First-principles data

* Tl2CaMnBr6 (space group R-3): r²SCAN+U+rVV10 ⟨V_Bader⟩(Tl) 33.4 Å^3, ⟨V_Bader⟩(Ca) 13.5 Å^3, ⟨V_Bader⟩(Mn) 12.0 Å^3, ⟨V_Bader⟩(Br) 36.8 Å^3
* LaNiIn (space group Pnma): r²SCAN ⟨V_Bader⟩(La) 23.1 Å^3, ⟨V_Bader⟩(Ni) 19.7 Å^3, ⟨V_Bader⟩(In) 23.8 Å^3
* MgAlSi (space group P4/nmm): r²SCAN ⟨V_Bader⟩(Mg) 7.0 Å^3, ⟨V_Bader⟩(Al) 9.2 Å^3, ⟨V_Bader⟩(Si) 37.4 Å^3
* BaNiPdSn2 (space group I-4m2): r²SCAN ⟨V_Bader⟩(Ba) 27.1 Å^3, ⟨V_Bader⟩(Ni) 18.4 Å^3, ⟨V_Bader⟩(Pd) 23.1 Å^3, ⟨V_Bader⟩(Sn) 26.9 Å^3
* Mo2SbO8 (space group P-3m1): r²SCAN+U+rVV10 ⟨V_Bader⟩(Mo) 11.1 Å^3, ⟨V_Bader⟩(Sb) 10.7 Å^3, ⟨V_Bader⟩(O) 17.2 Å^3
* Li2FeP2O7 (space group P2_1): r²SCAN+U ⟨V_Bader⟩(Li) 3.4 Å^3, ⟨V_Bader⟩(Fe) 9.6 Å^3, ⟨V_Bader⟩(P) 2.8 Å^3, ⟨V_Bader⟩(O) 16.5 Å^3
* FrTl2IF2 (space group P2_1/m): r²SCAN+rVV10 ⟨V_Bader⟩(Fr) 39.5 Å^3, ⟨V_Bader⟩(Tl) 31.7 Å^3, ⟨V_Bader⟩(I) 51.7 Å^3, ⟨V_Bader⟩(F) 15.7 Å^3
* Mo2Fe3B2 (space group Cmmm): r²SCAN ⟨V_Bader⟩(Mo) 12.9 Å^3, ⟨V_Bader⟩(Fe) 12.2 Å^3, ⟨V_Bader⟩(B) 7.7 Å^3
* Sr2Ni12Ge7 (space group P-6): r²SCAN ⟨V_Bader⟩(Sr) 16.2 Å^3, ⟨V_Bader⟩(Ni) 12.7 Å^3, ⟨V_Bader⟩(Ge) 15.6 Å^3
* Ba2SrTe3 (space group Immm): r²SCAN+rVV10 ⟨V_Bader⟩(Ba) 29.3 Å^3, ⟨V_Bader⟩(Sr) 21.6 Å^3, ⟨V_Bader⟩(Te) 55.6 Å^3
* BiP3O9 (space group C222_1): r²SCAN ⟨V_Bader⟩(Bi) 16.8 Å^3, ⟨V_Bader⟩(P) 2.9 Å^3, ⟨V_Bader⟩(O) 16.1 Å^3
* SrNi4P2 (space group Cmmm): r²SCAN ⟨V_Bader⟩(Sr) 17.9 Å^3, ⟨V_Bader⟩(Ni) 12.0 Å^3, ⟨V_Bader⟩(P) 19.2 Å^3
* RbMnZrS3 (space group Cmcm): r²SCAN ⟨V_Bader⟩(Rb) 27.2 Å^3, ⟨V_Bader⟩(Mn) 12.5 Å^3, ⟨V_Bader⟩(Zr) 13.4 Å^3, ⟨V_Bader⟩(S) 29.8 Å^3
* Ti2NbRh3 (space group P4/mmm): r²SCAN ⟨V_Bader⟩(Ti) 9.2 Å^3, ⟨V_Bader⟩(Nb) 14.7 Å^3, ⟨V_Bader⟩(Rh) 19.1 Å^3
* MgGa4 (space group I4/mmm): r²SCAN ⟨V_Bader⟩(Mg) 9.6 Å^3, ⟨V_Bader⟩(Ga) 21.5 Å^3
* Ba2SrAg (space group P4mm): r²SCAN ⟨V_Bader⟩(Ba) 50.6 Å^3, ⟨V_Bader⟩(Sr) 37.6 Å^3, ⟨V_Bader⟩(Ag) 46.5 Å^3